DFT results

DFT-r2SCAN gives YbPb in P4/mmm a plasma energy of 5.0 eV, a root mean square Fermi speed of 0.64 ×10⁶ m/s, a coupling weighted logarithmic mean phonon energy of 6.7 meV, a coupling weighted root mean square phonon energy of 7.8 meV, a lambda times mean square phonon energy of 15 meV² and a phonon energy below which half of lambda lies of 7.0 meV. DFT-PBEsol predicts that Heusler Co2FeGe in Fm-3m has a plasma energy (carriers by spin, majority) of 5.7 eV, a states at Fermi level (carriers by spin, majority) of 0.19 per eV per atom, an electron phonon coupling lambda (carriers by spin, majority) of 0.20, a transport electron phonon coupling (carriers by spin, majority) of 0.23, a plasma energy (carriers by spin, minority) of 1.6 eV and a states at Fermi level (carriers by spin, minority) of 0.81 per eV per atom.